First-principles data

Compound	Symmetry	Case	Method	Remark	Result
wurtzite AlN	P63mc	Be on Al's site next to S on N's site, charge +1, spin 1/2, about Cs symmetry, nucleus: N with 4 Al at 1.89 Å, 2.89 Å from the atom with the most spin	r²SCAN on HSE06 geometries	-	quadrupole coupling eQVzz/h of ¹⁴N 0.20 MHz; net spin on the atom (in its Voronoi cell) 0.043 electrons
hafnon (hafnium silicate)	-	F_O–N_O center, charge -1, spin 1/2, about Cs symmetry, nucleus: N with 1 Si at 1.63 Å and 2 Hf at 2.06 to 2.08 Å, part of the defect, 1.63 Å from the atom with the most spin	r²SCAN on HSE06 geometries	this charge is never the stable one	quadrupole coupling eQVzz/h of ¹⁴N 0.47 MHz; net spin on the atom (in its Voronoi cell) 0.065 electrons
wurtzite GaN	P63mc	P on N's site next to interstitial N, charge 0, spin 1/2, about Cs symmetry, nucleus: N with 1 P at 1.61 Å and 3 Ga at 1.89 to 2.18 Å, part of the defect, 1.61 Å from the atom with the most spin	r²SCAN on HSE06 geometries	-	quadrupole coupling eQVzz/h of ¹⁴N -2.66 MHz; net spin on the atom (in its Voronoi cell) 0.146 electrons
polar orthorhombic hafnia	Pca2₁, orthorhombic	C_O–N_O center, charge 0, spin 1/2, on the O site with 4 Hf at a mean 2.18 Å and the O site with 4 Hf at a mean 2.18 Å, about C1 symmetry, nucleus: N with 1 C at 1.45 Å and 4 Hf at 2.13 to 2.53 Å, part of the defect, 1.45 Å from the atom with the most spin	r²SCAN on HSE06 geometries	the electron may be partly the host's own; the sign means little, as η is near 1	quadrupole coupling eQVzz/h of ¹⁴N -2.74 MHz
β-silicon nitride	-	Pd_Si, charge +1, spin 1/2, about Cs symmetry, nucleus: N with 2 Si at 1.72 to 1.74 Å and 1 Pd at 1.96 Å, 1.96 Å from the atom with the most spin, mean of 2 alike	r²SCAN on HSE06 geometries	-	quadrupole coupling eQVzz/h of ¹⁴N 3.45 MHz; net spin on the atom (in its Voronoi cell) 0.147 electrons
zinc-blende boron nitride	-	Co_B, charge -1, spin 3/2, about Td symmetry, nucleus: N with 4 B at 1.56 to 1.58 Å, 3.0 Å from the atom with the most spin, mean of 12 alike	r²SCAN on HSE06 geometries	-	quadrupole coupling eQVzz/h of ¹⁴N -0.19 MHz; net spin on the atom (in its Voronoi cell) 0.005 electrons
anatase titanium dioxide	-	N_O–Y_Ti center, charge +1, spin 1/2, about Cs symmetry, nucleus: N with 1 O at 1.34 Å, 2 Ti at 1.98 to 2.13 Å and 1 Y at 2.42 Å, part of the defect and with the most spin	DD-PBE0 on HSE06 geometries	the sign means little, as η is near 1	quadrupole coupling eQVzz/h of ¹⁴N -4.49 MHz
disilicon dinitride oxide (Si₂N₂O)	Cmc2₁, orthorhombic	Al_Si–O_N center, charge +1, spin 1/2, about C1 symmetry, nucleus: N with 2 Si at 1.70 to 1.71 Å and 1 Al at 1.78 Å, 2.87 Å from the atom with the most spin	r²SCAN on HSE06 geometries	-	quadrupole coupling eQVzz/h of ¹⁴N -1.14 MHz; net spin on the atom (in its Voronoi cell) 0.076 electrons
IGZO (InGaZnO₄)	P2/m, monoclinic	N_O–N_O center, Ga and Zn ordered in rows, charge +1, spin 1/2, on the O site with 2 Ga and 2 Zn at a mean 1.99 Å and the O site with 2 Ga and 2 Zn at a mean 1.99 Å, about C2h symmetry, nucleus: N with 1 N at 1.39 Å, 1 Ga at 1.85 Å and 2 Zn at 2.27 to 2.29 Å, part of the defect and with the most spin, mean of 2 alike	r²SCAN on HSE06 geometries	the sign means little, as η is near 1	quadrupole coupling eQVzz/h of ¹⁴N -3.29 MHz
HfZrO4	Pc	N on O's site next to Si on Hf's site, polar orthorhombic phase, Hf and Zr in alternate (001) planes, charge 0, spin 1/2, on the O site with 2 Hf and 1 Zr at a mean 2.11 Å, about C1 symmetry, nucleus: N with 1 Si at 1.83 Å, 1 Hf at 2.25 Å and 1 Zr at 2.32 Å, part of the defect and with the most spin	r²SCAN on HSE06 geometries	this charge is never the stable one	quadrupole coupling eQVzz/h of ¹⁴N 4.79 MHz; net spin on the atom (in its Voronoi cell) 0.832 electrons